crystal  space group  functional  result
Li2Ni3RuO8  C2/m, No. 12  r2SCAN+U  net spin moment 0.29 Bohr magnetons per atom
LiPbIrF6  R3  r2SCAN meta-GGA  theoretical energy band gap 2.69 eV
BaCuF4  Cmc21, No. 36  r2SCAN meta-GGA  net spin moment 0.00 Bohr magnetons per atom
Li3Cr2O5  C2/m  r2SCAN+U  average volume per atom 8.5 A^3/atom
Pb2PtTeO6  R3, No. 146  r2SCAN+rVV10  mass per unit volume 10.02 g/cc; energy above the convex hull of competing phases 201 meV atom⁻¹; cohesive energy 4.15 eV atom⁻¹
YbBiO4  I41/a, No. 88  HSE06 hybrid DFT  net spin moment 0.00 Bohr magnetons per atom
CsVS2  Immm, No. 71  r2SCAN+rVV10  heat of formation -1.35 eV atom⁻¹
NaVH4  P4/mmm, No. 123  r2SCAN meta-GGA  average volume per atom 8.3 A^3/atom